compound, case, functional, remark, mean length of the bonds involved in the stretch [Å], bond-projected interatomic force constant in Cartesian coordinates [eV/Å²], contrib. of named motion to band [%]
α-cristobalite SiO2(101) with 4.9 single silanols per nm², "band of the antisymmetric Si-O stretch of O bonded to two Si (2 modes per cell) at the reacting site after the step O-H* + SiPh(OMe)3 → O-SiPh(OMe)2* + MeOH, 1.6 nm² cell", r2SCAN+rVV10, the product may have lower forms, 1.613, 26.7, 49